Computed values

formula & symmetry & case & method & E$_{strain}$ [meV/atom] & stress along the uniaxial loading direction (positive for tension) [GPa] \\
\hline
Sn$_2$Si$_3$Ge$_5$ & R3m & -3% uniaxial deformation along [1$\bar{1}$00] & SevenNet-l3i5 (machine-learned potential) & 5.172 & -2.201 \\